Calculated properties

SevenNet-l3i5 (machine-learned potential) gives a Bi substitutional on Zr in tetragonal zirconium oxide (1 in 8) a substitution energy E_sub of 7.34 eV. PBEsol gives a Si substitutional on Ga (4-fold site) in GaAlNAs [P3m1] (1 in 8) a substitution energy E_sub of 0.48 eV. LDA gives an As substitutional on Se (4-fold site) in zirconium diselenide [P21/c] (1 in 16) (remark: doubtful: it includes the strain energy of another functional's geometry) a substitution energy E_sub of 1.67 eV. r2SCAN gives a Hf substitutional on Sc (site 2 of 2) in yttrium scandium aluminum nitride (YSc2Al2N5) [R3m] (1 in 8) (remark: doubtful) a substitution energy E_sub of -0.50 eV. AM05 predicts that a Si substitutional on As (next to 3 Ga and 1 In) in In3GaP2As2 [R3m] (1 in 8) (remark: doubtful: it includes the strain energy of another functional's geometry) has a substitution energy E_sub of 1.41 eV. PET-OMat-S (machine-learned potential) predicts that Cl substituting for Se (next to 3 Cd and 1 Zn) in CdZn2Se3 [P3m1] (1 in 12) has a substitution energy E_sub of -0.01 eV. PBE+D3 predicts that a P substitutional on Bi (site 6 of 6) in intermetallic GaAlBi2 [P1] (1 in 12) (remark: doubtful: it includes the strain energy of another functional's geometry) has a substitution energy E_sub of -0.70 eV. r2SCAN gives a N substitutional on O (next to 1 Zr) in PZT 50/50 [P4mm] (1 in 24) (remark: doubtful: it includes the strain energy of another functional's geometry) a substitution energy E_sub of 5.42 eV. LAK gives an Ir substitutional on Fe in pyrite iron disulphide [Pa-3] (1 in 8) (remark: doubtful: it includes the strain energy of another functional's geometry) a substitution energy E_sub of 0.12 eV. PBE gives an Al substitutional on Zn in cadmium zinc tin oxide (CdZnSn2O6) [R3] (1 in 4) (remark: doubtful) a substitution energy E_sub of -2.63 eV. PBEsol gives a Mn substitutional on Re in intermetallic Re2Al [I4/mmm] (1 in 18) a substitution energy E_sub of 0.19 eV. MACE-MPA-0 (machine-learned potential) predicts that a Sn substitutional on Sc in scandium gallium oxide (ScGaO3) [R-3] (1 in 8) has a substitution energy E_sub of 4.96 eV. rVV10 gives a Ti substitutional on Nb in D019 NbCo3 (1 in 6) (remark: doubtful: it includes the strain energy of another functional's geometry) a substitution energy E_sub of -0.33 eV. vdW-DF-C09 gives Ta substituting for Nb in NbMoB4 [P6/mmm] (1 in 4) (remark: doubtful: it includes the strain energy of another functional's geometry) a substitution energy E_sub of 0.19 eV. PET-OMAD-S (machine-learned potential) predicts that a Cd substitutional on Mg in intermetallic Mg3Sc [Pm-3m] (1 in 24) has a substitution energy E_sub of -0.43 eV. PBEsol predicts that a Si substitutional on B in GaAlBAs3 [C2221] (1 in 4) (remark: doubtful: it includes the strain energy of another functional's geometry) has a substitution energy E_sub of 0.35 eV.